r2SCAN+D3(BJ) gives Hf4TeSe3 (space group #107) a near-Fermi-level density of states (DOS, window half-width ≈ 0.4 eV) of 0.391 states/eV per atom, a highest zone-center phonon frequency of the computed cell of 222.7 1/cm and an energy of mixing ΔE_mix (reference states: HfTe and HfSe, both in space group P4/nmm) of 8.253 meV/atom.
DFT (PBEsol) predicts that Sc3ZnAl2 (space group P4/mmm) has a near-Fermi-level density of states (DOS, window half-width ≈ 0.4 eV) of 0.580 states/eV per atom.
HSE06 hybrid DFT gives LuSc4 (space group #139) a near-Fermi-level density of states (DOS, window half-width ≈ 0.4 eV) of 1.431 states/eV per atom and a highest zone-center phonon frequency of the computed cell of 206.9 1/cm.
MS0 predicts that Sr3Hf3Sb2P4 (space group #2) has a near-Fermi-level density of states (DOS, window half-width ≈ 0.4 eV) of 0.179 states/eV per atom.
WC gives La4Al4SeS (space group #12) a near-Fermi-level density of states (DOS, window half-width ≈ 0.4 eV) of 0.445 states/eV per atom.
r2SCAN meta-GGA gives Y3Au3Ag3Al2Ga (space group Imm2) (+2.4% uniaxial strain along [001]) a near-Fermi-level density of states (DOS, window half-width ≈ 0.4 eV) of 0.351 states/eV per atom, a strain energy per atom of 1.643 meV/atom and a tension-positive uniaxial stress of 1.001 GPa.
r2SCAN meta-GGA predicts that TaNb3W2Mo2 (space group #107) has a near-Fermi-level density of states (DOS, window half-width ≈ 0.4 eV) of 0.698 states/eV per atom, a highest zone-center phonon frequency of the computed cell of 261.0 1/cm and an energy of mixing ΔE_mix (reference states: Ta2WMo and Nb2WMo, both in space group P4/mmm) of -0.647 meV/atom.
DFT (PBEsol) predicts that Sc6BiSb3Te2 (space group #5) (remark: doubtful: it relaxed to a cell whose proportions differ from the given one's by over 8%) has a near-Fermi-level density of states (DOS, window half-width ≈ 0.4 eV) of 0.441 states/eV per atom, a highest zone-center phonon frequency of the computed cell of 223.8 1/cm and an energy of mixing ΔE_mix (reference states: Sc3Sb2Te and Sc3Bi2Te, both in space group Immm) of -0.017 meV/atom.
DFT (PBEsol) predicts that BaAlGa2Si (space group I4mm) has a near-Fermi-level density of states (DOS, window half-width ≈ 0.4 eV) of 0.289 states/eV per atom, a G_Hill of 39.70 GPa, a Young's modulus (Voigt–Reuss–Hill average) of 97.61 GPa, a second-order elastic constant C11 of 95.96 GPa, a second-order elastic constant C12 of 45.39 GPa and a second-order elastic constant C13 of 36.12 GPa.
HSE06 hybrid DFT gives SrPd2Sn2 (space group P-1) a near-Fermi-level density of states (DOS, window half-width ≈ 0.4 eV) of 0.331 states/eV per atom.
r2SCAN+rVV10 gives In3Al3P5Bi (space group #156) a near-Fermi-level density of states (DOS, window half-width ≈ 0.4 eV) of 0.130 states/eV per atom.
HSE06 hybrid DFT predicts that Zr2PtSi2 (space group Immm) has a near-Fermi-level density of states (DOS, window half-width ≈ 0.4 eV) of 0.420 states/eV per atom.
DFT-LDA gives Ni3PtSi8 (space group Pm-3m) a near-Fermi-level density of states (DOS, window half-width ≈ 0.4 eV) of 0.279 states/eV per atom and an energy of mixing ΔE_mix (reference states: NiSi2 and PtSi2, both in space group Fm-3m) of 20.41 meV/atom.
optB88-vdW gives VTaC2 (space group #99) a near-Fermi-level density of states (DOS, window half-width ≈ 0.4 eV) of 0.477 states/eV per atom.
MS-PBEl gives LaCuAl3 (space group #42) a near-Fermi-level density of states (DOS, window half-width ≈ 0.4 eV) of 0.293 states/eV per atom.
optB88-vdW gives CdHgO2 (space group #59) a near-Fermi-level density of states (DOS, window half-width ≈ 0.4 eV) of 0.334 states/eV per atom.
vdW-DF-C09 gives NbAu (space group #123) a near-Fermi-level density of states (DOS, window half-width ≈ 0.4 eV) of 0.869 states/eV per atom.
r2SCAN meta-GGA gives In6GaSb7 (space group #160) a near-Fermi-level density of states (DOS, window half-width ≈ 0.4 eV) of 0.057 states/eV per atom.
DFT-LDA predicts that Hf4Ta4SiGe3 (space group #38) has a near-Fermi-level density of states (DOS, window half-width ≈ 0.4 eV) of 0.480 states/eV per atom.
DFT-LDA gives SrAlO3 (space group #221) a near-Fermi-level density of states (DOS, window half-width ≈ 0.4 eV) of 0.709 states/eV per atom.
AM05 gives Sr2Mg2Au2Si3Ge (space group #5) a near-Fermi-level density of states (DOS, window half-width ≈ 0.4 eV) of 0.236 states/eV per atom.
AM05 predicts that La2Lu4CuAg (space group #107) has a near-Fermi-level density of states (DOS, window half-width ≈ 0.4 eV) of 1.327 states/eV per atom.
DFT (PBEsol) gives Nb3WO6 (space group #146) a near-Fermi-level density of states (DOS, window half-width ≈ 0.4 eV) of 0.614 states/eV per atom.
DFT (PBEsol) predicts that Au2InGaO4 (space group #187) has a near-Fermi-level density of states (DOS, window half-width ≈ 0.4 eV) of 0.173 states/eV per atom, a G_Hill of 41.55 GPa, a Young's modulus (Voigt–Reuss–Hill average) of 114.1 GPa, a second-order elastic constant C11 of 189.4 GPa, a second-order elastic constant C12 of 95.04 GPa and a second-order elastic constant C13 of 118.0 GPa.